Within ωB97M-V/SMD//B3LYP-D4, HF2⁻ attack on a Si(NH2)3-CH2SiH3 cluster representing SiCN with Si–C bond rupture in aqueous medium (extra explicit waters: 3, etchant: 1 M, mechanism: associative) (remark: this method missed its lab check) is found to have an electronic energy of the reactant complex relative to the separated reactants of -53.3 kJ/mol, an electronic energy of the first transition state relative to the separated reactants (Si-F forms) of -42.4 kJ/mol, an electronic energy of the first intermediate relative to the separated reactants (adduct) of -105.9 kJ/mol, an electronic energy of the second transition state relative to the separated reactants (Si-O forms and H transfer) of -22.5 kJ/mol, an electronic energy of the second intermediate relative to the separated reactants (adduct) of -106.4 kJ/mol and an electronic energy of the third transition state relative to the separated reactants (Si-C breaks and H transfer) of 14.4 kJ/mol.
Within ωB97M-V/SMD//B3LYP-D4, the aqueous cleavage of the Si-P bond of SiH2(OH)-PH2 (a cluster model of phosphorus-doped silicon) by water (associative pathway in pure water, 3 extra explicit H2O) (remark: this method missed its lab check) is found to have an electronic energy of the reactant complex relative to the separated reactants of -24.8 kJ/mol, an electronic energy of the first transition state relative to the separated reactants (Si-O forms and 3 H transfers) of 47.8 kJ/mol, an electronic energy of the intermediate relative to the separated reactants (adduct) of 31.4 kJ/mol, an electronic energy of the second transition state relative to the separated reactants (Si-P breaks and 3 H transfers) of 66.1 kJ/mol and an electronic energy of the product complex relative to the separated reactants of -97.3 kJ/mol.